Computed values

Q: What does r2SCAN meta-GGA give for Ti-doped tetragonal Hf0.5Zr0.5O2 (P42/nmc) with 3.12% of the cation sites substituted (fully relaxed, single Zr16Hf15TiO64 SQS) (remark: not checked against measurements)?
A: The shortest edge length of the pseudo-cubic unit cell is 5.071 Å, the intermediate pseudo-cubic cell parameter is 5.071 Å and the pseudocubic long-axis length is 5.215 Å.

Task: estimate the r2SCAN+rVV10//rev-vdW-DF2 result for Mo(HI)(NH)* dissociation to Mo(NH)* + HI* on β-Mo2N(001) (Mo/N termination) (remark: the same calculation in rev-vdW-DF2 missed its lab check).
Answer: intrinsic activation energy of the surface step, from the adsorbed reactant 0.44 eV

Q: What does r2SCAN+rVV10 give for an inhibitor layer of CF3COOH (bound by CF3COOH → C2O2F3* + ½ H2) on Ru(0001) (clean surface) (A = 1.57 nm² per cell) (remark: this method missed its lab check on layers' densities and losses)?
A: The reaction energy per additional molecule on increasing the coverage from 4.4 to 5.1 nm⁻² is -1.57 eV, the reaction energy per additional molecule on increasing the coverage from 5.1 to 5.7 nm⁻² is -1.62 eV, the reaction energy per additional molecule on increasing the coverage from 5.7 to 6.3 nm⁻² is -0.92 eV and the reaction energy per additional molecule on increasing the coverage from 6.3 to 7 nm⁻² is 0.60 eV.

Task: estimate the r2SCAN-D4//ωB97X-D3(BJ) result for gaseous IrCp(CO) (remark: the singlet is spin-contaminated, so the true gap may be twice this; strong spin-orbit coupling is left out).
Answer: energy of the singlet state with respect to the triplet state 11.7 kJ/mol

Q: What does ωB97M-V//r2SCAN+rVV10 give for HfCl4 adsorbed on the hydroxylated monoclinic HfO2 (-111) surface (2.3 terminal OH/nm² and 2.3 bridging OH/nm²) (coverage 0.76 per nm², reacted: split into HfCl3 (on Hf and O) and Cl (on Hf), 1 Hf-Cl bond opened) (remark: not checked against measurements; other products may be lower)?
A: The reactive adsorption energy from the gas (negative if exothermic) is -3.32 eV.

Task: estimate the r2SCAN + Boltzmann transport with a constant mean free path result for CrB-type BTa (relaxed using the r2SCAN functional, c the shortest axis and b the longest) (remark: this method missed its lab check).
Answer: 295 K ordinary Hall coeff. (low field, B along a, − for electrons, + for holes) -5.66 ×10⁻¹⁰ m³/C, initial slope dρ_H/dB of the ordinary Hall resistivity for B ∥ b at 295 K (negative if electron-like) -4.16 ×10⁻¹⁰ m³/C, ordinary Hall coefficient R_0 in the low-field limit (T = 295 K, H ∥ c, negative for electrons) -8.92 ×10⁻¹⁰ m³/C and directionally averaged low-field Hall coefficient R_0 at T = 295 K -6.25 ×10⁻¹⁰ m³/C

Task: estimate the r2SCAN meta-GGA result for H_i in a-In-Zn-O (In:Zn = 1:5) (150-atom model no. 1, E_F = E_CBM, chemical potential from ½H2) (remark: a learned potential made the glass; the activation energy is too high, to judge by measurements).
Answer: formation plus migration energy for long-range diffusion, from the lowest-energy site, charge state +1 -0.11 eV

Task: estimate the RPBE//r2SCAN+rVV10 result for the reaction Zr* + 4 F* + TMEDA(g) → Zr vacancy + ZrF4(TMEDA)(g) (TMEDA = tetramethylethylenediamine) at a top Zr atom (originally bonded to 6 F) on β-ZrF4(-111) surface (surface area of 1.80 nm² per cell) (remark: not checked against measurements).
Answer: energy change of the overall reaction per etched atom -0.38 eV

Q: What does HSE06 on r2SCAN+rVV10 geometries give for the (110) 180° domain wall in orthorhombic Pca21 Hf0.5Zr0.5O2 (with the tetragonal pattern kept and the polar layers in register, cations ordered in planes that alternate along b) (remark: not checked against measurements)?
A: The E_DW is 301.9 mJ/m² and the E_b for whole-wall migration by one step, oxygen staying within its cation tetrahedron is 52.6 mJ/m².

Q: What does PBE0-D3(BJ) give for the gas-phase reaction Fe(tfac)3 → Fe(tfac)2 + tfac (tfac: trifluoroacetylacetonato) (remark: a ground state's spin is unsure)?
A: The d_min(Fe-O) to the leaving ligand in the reactant is 2.010 Å, the longest iron-oxygen distance to the departing ligand in the reactant is 2.029 Å, the total Wiberg-Mayer bond order to the leaving ligand is 0.61, the q_Bader(LG), reactant (LG = leaving group) is -0.67 e and the D_e (frozen fragment geometries) is 345 kJ/mol.

Q: What does PBEsol on r2SCAN geometries give for Co impurity in MoN (Pnma) (chemical potentials bounded by the elemental phases or spontaneous vacancy formation, competing compounds not considered) (remark: the same calculation in r2SCAN missed its lab check; the perfect host can distort, which makes this less sure; this route is in doubt)?
A: The Mo-rich equilibrium activation enthalpy of diffusion via V_Mo, with its most stable site as the zero of energy is 3.42 eV and the equilibrium activation energy for diffusion by the Mo vacancy mechanism, relative to its most stable site (N-rich limit) is 2.35 eV.

Q: What does r2SCAN meta-GGA give for a N3≡Si• dangling bond near the Si3N4/GaN polar-face interfaces (1.0 Å into the amorphous Si3N4 from interface 2, the N face, (000-1), of GaN against Si3N4, total charge +1, reaction: Si-H + H on an anion → bare Si + H2) (remark: one path at one site in one model; the bonds that change differ from those named; not checked against measurements)?
A: The energy of the reaction's starting state measured from an isolated uncharged dangling bond, H2 in vacuum and a hole at the GaN valence-band top is -3.75 eV, the energy of the transition state measured from the separated neutral dangling bond, H2 gas molecule and hole at the top of the GaN valence band is -1.87 eV and the FS energy vs. bare neutral DB, H2(g) and a hole at the GaN VB edge is -2.24 eV.

Task: estimate the r2SCAN+rVV10 result for W(NtBu)2(NMe2)2 adsorbed on amorphous InGaZnO4 with 6.9 OH per nm² (adsorbed as the whole molecule, 0.43 per square nanometre) (remark: partly dissociated, with a bond stretched by over 18%; one small patch, and a learned potential made the glass; the surface is metastable, as it has a lower form; a bond of the surface opens).
Answer: surface deformation energy 1.96 eV, adsorbate contribution to the deformation energy 2.60 eV, interaction energy (E_int) of the distorted fragments, adsorbate and surface -6.76 eV and non-local dispersion part of the adsorption energy -0.93 eV

Q: What does optB88-vdW//r2SCAN+rVV10 give for the reaction MoCl5 → MoCl4* + Cl* at a full inhibitor layer of butyl(dimethylamino)dimethylsilane (bound by SiMe2(nBu)(NMe2) → SiC8H20N* + ½ H2; 2.0 per nm²), less one molecule per cell, on Mo(110) (clean surface) (A = 1.54 nm² per cell) (remark: not checked against measurements; from a constrained structure, not a true saddle; its electronic state is in doubt)?
A: The E_TS − E(separated reactants) is -6.21 eV and the E_a from the adsorbed state is 0.01 eV.

Task: estimate the DD-PBE0 on HSE06 geometries result for iron at the tin position (Fe_Sn) in rutile O2Sn (charge -1, spin 5/2, about D2h symmetry, nucleus: O with 3 Sn at 2.05 to 2.07 Å, 4.67 Å from the atom with the most spin, mean of 2 alike).
Answer: ¹⁷O hyperfine coupling (A_xx + A_yy + A_zz)/3 -1.32 MHz, anisotropic ¹⁷O hyperfine coupling constant b (A∥ = a + 2b) -0.25 MHz, ¹⁷O quadrupolar coupling constant C_Q 6.47 MHz and local spin population from Voronoi analysis 0.006 electrons

Q: What does r2SCAN+rVV10 give for the reaction SiH4(g) → SiH3* + H* (dissociative adsorption) at the two atoms of one dimer (bare As and bare As) on clean GaAs(001) with the β2(2×4) reconstruction (for a top dimer in a 2.55 nm² periodic cell) (remark: not checked against measurements)?
A: The pre-reaction adsorption energy, negative when bound is -0.35 eV and the reaction energy relative to the separated reactants is 0.59 eV.